{"formula": "AlOF in amorphous form", "case": "ligand transfer F* + BCl3 → Cl* + BFCl2, which hands Cl to a top Al atom (originally bonded to 4 F and 2 O), 1.39 nm² cell", "xc": "RPBE//r2SCAN+rVV10", "remark": "not checked against measurements; one site of one small amorphous model; the starting site has a lower form", "adsorption energy of the reactant in the initial state, negative when bound [eV]": 0.70, "reaction energy ΔE = E(separated products) − E(separated reactants) [eV]": -0.11, "ΔE from separated reactants to adsorbed products, prior to desorption [eV]": 0.03, "desorption energy of the product molecule [eV]": -0.13}
{"formula": "16-formula-unit anatase TiO2 cell containing 1 Be_Ti and 2 F_O", "case": "lowest arrangement found, stress-free, space group P1", "xc": "r2SCAN+rVV10", "remark": "not checked against measurements", "avg. bond distance for Be [Å]": 1.569, "minimum bond length around Be [Å]": 1.552, "CN_eff(Be)": 3, "max. Be displacement from ideal site [Å]": 0.74, "avg. bond distance for Ti [Å]": 1.941, "minimum bond length around Ti [Å]": 1.802}
{"formula": "wurtzite Ga0.75Sc0.25N with O on 6.25% of the anion sites and compensating vacancies on 2.08% of the cation sites", "case": "stress-free, one quasi-random Ga35Sc12N45O3 cell", "xc": "HSE06", "remark": "not checked against measurements", "thickness-mode electromechanical coupling coefficient kt² [%]": 7.1}
{"formula": "(01-12) InF3 surface", "case": "vacancy left by removing a top In atom (originally bonded to 6 F) and 3 F, 1.17 nm² cell", "xc": "RPBE//r2SCAN+rVV10", "remark": "not checked against measurements", "change in energy once the other metal atoms can change sites [eV]": -0.73}
{"formula": "gas-phase dissociative ionization e⁻ + AlMe(PH3) → Al(PH3) + CH3⁺ + 2 e⁻", "xc": "B2GP-PLYP-D3(BJ)//ωB97X-D3(BJ)", "remark": "not checked against measurements", "E_th (thermochemical, 0 K) [eV]": 12.56}
{"formula": "the reaction CH3CHCH2* → CH3CHCH* + H* on Si-terminated TaSi2(10-12)", "xc": "optB88-vdW//rev-vdW-DF2", "remark": "the same calculation in rev-vdW-DF2 missed its lab check", "activation barrier relative to the adsorbed reactant [eV]": 0.76, "E_a,app (from the gas-phase reactant) [eV]": -0.23}
{"formula": "ruthenium metal", "sg": "P63/mmc", "case": "freestanding 1.51-nm-diameter nanowire oriented along the [2-1-10] direction, 36 atoms per repeat, 300 K, current along the wire", "xc": "RPBE on rescaled r2SCAN geometries", "remark": "not checked against measurements; functionals differ widely on its moments; its moments gain little, and may vanish with more k-points; the k-mesh may miscount a channel", "G_ball [G₀]": 32.7, "ballistic conductance per unit cross-sectional area [×10¹⁵ S/m²]": 1.38, "ballistic G/A as a fraction of the bulk value": 0.962, "ratio of electrical conductivity to that of the bulk for a common constant relaxation time": 0.627}
{"formula": "TiO2 anatase", "case": "(100) film at +0.5% biaxial strain, space group Imma, the ideal anatase cell's axes", "xc": "LDA", "remark": "the same calculation in r2SCAN+rVV10 missed its lab check; r2SCAN+rVV10 missed a lab check of how strain shifts anatase's soft mode", "soft-mode frequency along the a axis [cm^-1]": 250, "polar soft-mode frequency ω_SM along b [cm^-1]": 229, "c-axis soft-mode frequency [cm^-1]": 342, "soft-mode fraction of the ionic dielectric constant along a": 0.73, "proportion of the ionic dielectric response along b arising from the soft phonon": 0.79, "relative contribution of the soft mode to the lattice dielectric constant along c": 1}
{"formula": "N-adsorbed RhSi(011) (MnP-type, Si-terminated, axes b < a < c)", "case": "1.58 nm² cell", "xc": "RPBE//rev-vdW-DF2", "remark": "not checked against measurements; the surface itself rearranges; at best metastable in rev-vdW-DF2; may be far too high, as forms that rebuild the surface were set aside", "mean formation energy per adsorbate at 12.6 per nm², against N2(g) [eV]": 1.07}
{"formula": "the gas-phase dissociative ionization e⁻ + CoH(CO)4 → CoH(CO)3⁺ + CO + 2 e⁻", "xc": "r2SCAN-D4//ωB97X-D3(BJ)", "remark": "not checked against measurements; the double hybrid and the other functionals disagree", "E_th (thermochemical, 0 K) [eV]": 9.83}
{"formula": "reaction NH* + O* → OH* + N* on Si-terminated CoSi2(111) precovered with 5.4 SiCl per nm²", "case": "1.12 nm² cell", "xc": "harmonic transition-state theory on RPBE//rev-vdW-DF2", "remark": "a lower minimum lies just before the saddle; only an estimate, as no saddle converged", "log10 of the forward rate coefficient in s⁻¹ per surface site at 200 °C, for unit coverages of the reactants": 8.5, "log10 of the forward rate coefficient in s⁻¹ per surface site at 300 °C, for unit coverages of the reactants": 9.6, "log10 of the forward rate coefficient in s⁻¹ per surface site at 400 °C, for unit coverages of the reactants": 10.4}
{"formula": "In_Si–H complex near the Si(001)/SiO2 interface", "case": "3.6 Å into the Si from interface 1", "xc": "r2SCAN", "remark": "one site in one model; not checked against measurements", "hydrogen binding energy at ε_F = ε_VBM(Si), taking interstitial H at a depth of 7.1 Å in Si as the reference (positive when binding is favourable) [eV]": 1.06, "energy required to move the bound H to an interstitial site 7.1 Å into the Si when the Fermi level lies at mid-gap of Si [eV]": 1.19, "binding energy relative to interstitial H at a depth of 7.1 Å in the Si (positive if bound) with the Fermi level at the Si conduction band minimum [eV]": 0.83}
{"formula": "gaseous HfCp2(NH2)2", "case": "name: diamidobis(cyclopentadienyl)hafnium", "xc": "B2GP-PLYP-D3(BJ)//ωB97X-D3(BJ)", "remark": "not checked against measurements", "vertical ionisation energy (VIE) [eV]": 7.43, "first adiabatic ionization energy [eV]": 7.18}
{"formula": "interstitial H atom in the vicinity of the a-Al2O3/a-SiO2 interface", "case": "3.6 Å into the amorphous SiO2 from interface 2, bonded to 1 O at charge +1, bonded to 1 Si at charge -1", "xc": "TASK", "remark": "one site in one model; a metastable level in HSE06; a lower state of another sort isn't counted; the same calculation in HSE06 missed its lab check", "Fermi level above the amorphous Al2O3 VBM at which charge states +1 and 0 have equal formation energy [eV]": 3.94, "Fermi level above the amorphous Al2O3 VBM at which charge states 0 and -1 have equal formation energy [eV]": 2.66}
{"formula": "IGZO", "sg": "P2/m", "case": "vacancy on the In sublattice complexed with a substitutional N impurity at the O site, Ga and Zn ordered in rows, charge +2, C1 symmetry, local vibrational mode: the 2nd highest of 3, an asymmetric O-N-O stretch", "xc": "HSE06 at r2SCAN's lattice", "remark": "its lab check passed, but had no case like this", "harmonic vibrational frequency [cm^-1]": 1295}
{"formula": "the gas-phase dissociative electron attachment e⁻ + CF2BrI → CFBrI + F⁻", "xc": "PBE0-D3(BJ)//ωB97X-D3(BJ)", "remark": "not checked against measurements", "E_th (thermochemical, 0 K) [eV]": 1.41}
{"formula": "HfCp(NMe2)3 adsorbed on Ge(100)-(2×1), with one Cl on each dimer atom", "case": "coverage 0.78 per nm², intact", "xc": "RPBE-D3//r2SCAN+rVV10", "remark": "not checked against measurements; the gap nearly closes, so it's sensitive to the cell and method; at best metastable, as a reacted form is lower in r2SCAN+rVV10", "binding energy to the surface (negative if bound) [eV]": -0.61}
{"formula": "reaction TaF(OH)(g) + e⁻ → TaF(g) + OH⁻(g)", "xc": "PBE0-D3(BJ)//ωB97X-D3(BJ)", "remark": "not checked against measurements; a ground state's spin is unsure", "E_th (thermochemical, 0 K) [eV]": 4.02}
{"formula": "Pb1 Se2 Ta1", "sg": "P-6m2", "case": "r2SCAN structure", "xc": "HSE06", "remark": "the lattice has imaginary phonons at 295 K in one or more functionals", "average Fermi velocity [×10⁵ m/s]": 8.57}
{"formula": "nickel monosilicide", "sg": "Pnma", "case": "Fe diffusion via vacancies, on Ni's site, paired with a vacancy of Ni, axes b < a < c, rich limits set by the pure elements or spontaneous vacancies, ignoring other compounds", "xc": "r2SCAN", "remark": "this method missed its lab check; an upper bound; diffusion in real samples may be far faster", "Ni-rich activation energy for diffusion via equilibrium vacancies [eV]": 4.50, "Si-rich activation energy for diffusion via equilibrium vacancies [eV]": 3.55}
{"formula": "gas-phase dissociation P(NMe2) → P + NMe2", "xc": "PBE0-D3(BJ)//ωB97X-D3(BJ)", "remark": "not checked against measurements", "ΔE_diss(0 K) [eV]": 2.81}
{"formula": "alpha-SnO", "sg": "P4/nmm", "case": "interstitial N, with the pure elements as reservoirs", "xc": "HSE06", "remark": "an unsure finite-size correction; a lower state may be missing; not checked against measurements", "energy of defect formation with the Fermi level at the gap centre [eV]": 2.10, "q minimizing the formation energy E_f(q) at E_F = E_g/2 above the VBM [e]": -1, "defect formation energy at the valence band maximum (q = -1) [eV]": 2.27}
{"formula": "hafnium orthosilicate", "sg": "I41/amd", "case": "vacancy on the Si sublattice, charge 0, spin 1, about C1 symmetry, nucleus: O with 1 O at 1.21 Å, part of the defect and with the most spin", "xc": "r2SCAN on HSE06 geometries", "remark": "a lower, rearranged state exists; the state is in doubt", "¹⁷O C_Q [MHz]": -8.89, "site spin magnetisation (Voronoi-cell integration) [electrons]": 1.036}
{"formula": "cubic diamond (carbon)", "case": "Cr_i diffusion, path: the lowest for long-range travel, charge 0", "xc": "PBEsol", "remark": "a rival form or path lies close; the same calculation in r2SCAN missed its lab check", "lowest principal value of the elastic dipole difference, saddle point minus orientation-averaged ground state (positive = expansive) [eV]": -17.0, "intermediate principal value of the saddle-point elastic dipole tensor relative to the orientation-averaged ground state (positive = expansive) [eV]": 6.4, "max. principal value of the migration dipole tensor, transition state minus orientational average of the ground state (> 0 for expansion) [eV]": 14.9}
{"formula": "MgZn2-type ZrRe2", "case": "r2SCAN structure", "xc": "PBEsol + Boltzmann transport with a constant mean free path", "remark": "the same calculation in r2SCAN missed its lab check", "Hall carrier density at 295 K from the absolute value of the average Hall coefficient [×10²² cm⁻³]": 9.17, "Hall mobility at 295 K divided by the mean free path in nm [cm²/(V s)]": 0.592}
{"formula": "non-crystalline In–Ga–Zn oxide with [In]:[Ga]:[Zn] = 1:1:2", "case": "O atom (neighbours Zn at 1.92 Å (which has 4 O), Zn at 1.97 Å (6 O), In at 2.12 Å (5 O), Ga at 2.17 Å (6 O); 2.95 Å from the defect) at an O vacancy (charge 0; the missing O was bonded to 1 In, 1 Ga and 2 Zn; nearest metals Zn at 1.8 Å, Ga at 2.1 Å, In at 2.5 Å, Zn at 2.6 Å and Zn at 2.9 Å)", "xc": "HSE06 on r2SCAN geometries", "remark": "such values missed their lab check; a learned potential made the glass", "¹⁷O quadrupole coupling constant (C_Q) [MHz]": 2.95, "EFG tensor asymmetry": 0.31}
{"formula": "non-crystalline In–Ga–Zn oxide with [In]:[Ga]:[Zn] = 3:1:2", "case": "Ga atom (bonded to 4 O; 3.25 Å from the defect) (the higher in coupling of 2 such) at interstitial H (charge -1; as a hydroxyl; nearest metals Zn at 2.2 Å, In at 2.5 Å, In at 2.7 Å, Ga at 3.3 Å and Ga at 3.3 Å)", "xc": "r2SCAN", "remark": "such values missed their lab check; a learned potential made the glass; the structure isn't a minimum in HSE06; it may ionize in a larger cell; metals trap two of the electrons, and in HSE06 such forms are almost never as stable as charge +1; includes a lasting rearrangement of the glass; the sign means little, as η is near 1", "⁷¹Ga quadrupolar coupling constant C_Q [MHz]": -15.7, "EFG tensor asymmetry": 0.97}
{"formula": "solid In(C9H15N2)(Me)2 (C9H15N2 has SMILES CC(C)(C)NCc1ccc[n-]1)", "case": "molecular crystal, space group P21/c, 4 formula units per primitive cell, hypothetical packing copied from the Al analogue", "xc": "PBE0-D4//rev-vdW-DF2", "remark": "the same calculation in rev-vdW-DF2 missed its lab check on differences between like compounds; the real compound may be bridged, and far less volatile", "E_sub (no ZPE or thermal corrections) [kJ/mol]": 111.3, "Δ_subH at 298 K (approximated by static Δ_subE − 2RT) [kJ/mol]": 106.4, "D4 contribution to ΔE_sub (static) [kJ/mol]": 98.3}
{"formula": "Ca1 Cu4 In1", "sg": "F-43m", "case": "r2SCAN structure", "xc": "r2SCAN", "product of bulk resistivity and electron mean free path, ρ₀λ, for constant mean free path [×10⁻¹⁶ Ω m²]": 11.8}
{"formula": "bare TiN(100)", "case": "bis(ethylcyclopentadienyl)ruthenium adsorbed on a full inhibitor layer of chlorotrimethylsilane (bound by SiMe3Cl → SiC3H9* + Cl*; 2.2 per nm²), 1.78 nm² cell", "xc": "optB88-vdW//r2SCAN+rVV10", "remark": "not checked against measurements", "energy change on adsorption of the intact molecule (negative if bound) [eV]": -1.00}
{"formula": "monoclinic ZrO2", "sg": "P21/c", "case": "interstitial Zr, charge +1, spin 1/2, about C1 symmetry, nucleus: Zr with 7 O at 2.13 to 2.44 Å and 2 Zr at 2.57 to 2.76 Å, part of the defect and with the most spin", "xc": "DD-PBE0 on HSE06 geometries", "remark": "hardly checked against measurements for such a metal; much of the isotropic part may be the PAW potential's error; the isotropic part is numerically unsure by about 3 MHz; the orbital term is left out, and may be large; the isotropic part lacks core polarization", "⁹¹Zr isotropic hyperfine coupling constant [MHz]": -30.1}
{"formula": "an isolated pair of neutral S and Te atoms", "case": "lowest electronic state found, the interaction energy over the bare nuclei's repulsion", "xc": "scalar-relativistic r2SCAN", "remark": "not checked against measurements", "screening function χ at an internuclear separation of 2.2 Å": -0.000703}